Calculations on an atomically thin sheet of monoclinic SnPbS2 [P2_1/c, No. 14] (3-layer) with rVV10 yield an ionization potential (IP) of 4.65 eV.